First-principles data

crystal, symmetry, system, theory, remark, maximum zone-center phonon frequency (no LO-TO splitting) [cm-1]
orthorhombic NiFe7, No. 65, -, EAM (force field), without LO-TO splitting, 313
1T-SnSe2, No. 164, under +3.6% shear between [1-100] and [0001], DFT (LDA), without LO-TO splitting, 243
monoclinic SnSiGe, No. 8, +0.8% biaxial strain parallel to (100), GFN1-xTB (tight binding), without LO-TO splitting, 373
FeSe, -, "isolated sheet, both in-plane lattice constants changed by +2%", DFT (PBEsol), doubtful; without LO-TO splitting, 334